DFT results

[r2SCAN] CuBSe2 (space group C2/m, monoclinic), (110) surface plane, top layer half a layer of Cu, then Se: work function = 5.20 eV
[r2SCAN] RhCeSi3 (space group I4mm, tetragonal), (101) surface plane, top layer Si, then Si and Rh: work function = 4.90 eV
[r2SCAN] CrB-type NiZr, (021) surface plane, top layer Ni, then Zr: work function = 4.46 eV
[r2SCAN] SrPd2Si2 (space group I4/mmm), (101) surface, ending in Pd over Si: work function = 4.92 eV
[r2SCAN] TaCr2 (space group Fd-3m), (110) surface, ending in TaCr over Cr: work function = 4.49 eV
[r2SCAN] MnCr2Mo3B4 (space group Amm2, orthorhombic), (113) surface plane, top layer Cr, then MoB2: work function = 4.20 eV
[r2SCAN] RhBa2O4 (space group I4/mmm, tetragonal), (101) surface plane, top layer Ba, then O: work function = 1.90 eV
[r²SCAN+rVV10] Bi3Ba5 (space group P63/mcm, hexagonal), (10-11) surface plane, top layer Bi, then half a layer of Ba and Ba: work function = 2.67 eV
[r²SCAN+rVV10] La4IrSe2S (space group P2/m), (001) surface, ending in 2 Se over La: work function = 5.85 eV
[r2SCAN] IrMnCaGe2 (space group I-4m2, tetragonal), (101) surface plane, top layer half a layer of Ca, then Ir: work function = 3.08 eV
[r2SCAN] La2Zn6Ge3 (space group P-62m), (11-21) surface, ending in Zn over Ge: work function = 4.20 eV
[r2SCAN] Al10Au5Gd2Si2 (space group I4/mmm, tetragonal), (001) surface plane, top layer half a layer of Gd, then Si: work function = 3.20 eV
[r2SCAN] Al2Fe3Cr (space group Cmmm, orthorhombic), (021) surface plane, top layer half a layer of Al, then Fe: work function = 4.45 eV
[r2SCAN] Bi2Sr2O7 (space group Imma, orthorhombic), (001) surface plane, top layer half a layer of O, then half a layer of Sr2Bi2, half a layer of O and O: work function = 5.58 eV
[r2SCAN] Cu3Si (space group I4/mmm, tetragonal), (101) surface plane, top layer half a layer of Cu, then Si, Cu and Cu: work function = 4.66 eV
[r2SCAN] Pd10Mg5Si16 (space group F-43m, cubic), (100) surface plane, top layer Pd, then 4 Si: work function = 4.38 eV
[r2SCAN] Pd5TlAs (space group P4/mmm), (101) surface, ending in Pd over Pd and TlAs: work function = 4.43 eV
[r2SCAN] MnFeGe (space group P-3m1), (10-11) surface, ending in half a plane of Mn over Fe: work function = 4.14 eV
[r2SCAN] V6GeSb (space group Pm-3), (100) surface, ending in V over V2Ge: work function = 3.75 eV
[r2SCAN] RhMnSb (space group F-43m, cubic), (100) surface plane, top layer half a layer of Rh, then MnSb: work function = 4.14 eV
[r²SCAN+rVV10] AuPd5Ba12 (space group C2/m, monoclinic), (001) surface plane, top layer 3 Ba, then Pd2Au: work function = 2.53 eV
[r2SCAN] cubic Laves phase Rh2Eu, (100) surface plane, top layer half a layer of Eu, then 2 Rh: work function = 3.24 eV
[r2SCAN] Co3W (space group P-6m2, hexagonal), (10-11) surface plane, top layer Co, then W: work function = 4.57 eV
[r2SCAN] SnPdYb (space group P-62m, hexagonal), (0001) surface plane, top layer Pd2Sn3, then Yb3Pd: work function = 4.61 eV